With DFT (PBEsol), we obtain for Ba15PbHf16O48 (Cm) a total magnetic moment per atom of 0.00 μ_B/atom.
With hybrid DFT (HSE06), we obtain for In9Sb8N (P1) a calculated E<sub>gap</sub> of 0.00 eV.
Calculations on the Nb<sub>4</sub>GaC<sub>2</sub> (130) surface (Cmcm, orthorhombic) with RPBE yield a RPBE ΔE<sub>ads</sub>(*O) of -2.066 eV.
Calculations on a dilute Sb dopant in platinum monoboride (R-3m, rhombohedral) with DFT (r2SCAN) yield an enthalpy of solution of Sb substituting for B of 2.62 eV, an E<sub>sol</sub>(Sb_B) at the solubility limit of 3.20 eV, a Sb_B defect relaxation volume ΔV<sub>rel</sub> of 16.4 Å³ and a Sb–vacancy binding energy for Sb on the B site of 1.05 eV.
Experimentally, Ti2O3 (R-3c) has a work function of 3.9 eV (single crystal, (10-12) face, UHV cleaved). With DFT (r2SCAN), we obtain for the corundum-type titanium sesquioxide (0001) surface (R-3c, rhombohedral) a workfunction of 3.37 eV.
With r2SCAN+rVV10, we obtain for BaAg5 (P6/mmm) an A({0001})/A<sub>total</sub> from the Wulff construction of 7.5 %.
With DFT (r2SCAN), we obtain for SrMgCu<sub>10</sub> (Pmmm, orthorhombic) an enthalpy of formation of -0.03 eV/atom.
With DFT (r2SCAN), we obtain for TiGeO<sub>4</sub> (I4<sub>1</sub>md, tetragonal) an E<sub>ST</sub> (electron) of 0.03 eV, a self-trapped electron level depth of 0.65 eV and an energy gain from electron self-localization on a metal or metalloid atom of 0.03 eV.